Calculated properties

- InGaZnO₄ (amorphous), O atom (bonded to 1 In and 2 Ga at 1.84 to 2.12 Å), non-defective cell, melt-quench realization 8: HSE06 on r²SCAN geometries (remark: such values missed their lab check; a learned potential made the glass) ¹⁷O quadrupolar coupling constant C_Q -4.09 MHz